DFT results

α-ZnMoO4 by r2SCAN => formation energy per atom -1.98 eV atom⁻¹ [expt.: formation enthalpy = -1139.7 kJ/mol]
InGaO3 (space group R-3) by HSE06 => total magnetic moment per atom 0.00 μB/atom
intermetallic Ba8RhBi (space group R-3, No. 148) by r2SCAN => total magnetic moment per atom 0.17 μB/atom
calcium indium bromide CaInBr3 (space group Cmcm, No. 63) by vdW-DF-cx => total magnetic moment per atom 0.00 μB/atom
lithium strontium copper phosphide LiSrCu2P2 (space group P-3m1, No. 164) by r2SCAN => V/N 16.4 A^3/atom
RbBiB2O6 (space group Ama2, No. 40) by r2SCAN (remark: without LO-TO splitting) => highest optical phonon frequency at Γ 1375 cm-1
K2Cu2SnTe4 (space group Fmm2) by r2SCAN+rVV10 => calculated density 5.33 g/cm^3, energy relative to competing phases 21 meV atom⁻¹, atomization energy per atom 3.18 eV atom⁻¹
technetium ruthenium carbide Tc2RuC (space group P-3m1, No. 164) by r2SCAN => calculated density 10.81 g/cm^3, energy relative to competing phases 38 meV atom⁻¹, atomization energy per atom 6.65 eV atom⁻¹, electronic density of states at the Fermi level N(EF) 0.51 per eV per atom